Simulation summary

Task: estimate the DFT (LDA) result for RuNb4VN6 (P3m1).
Answer: calculated bandgap 0.0 eV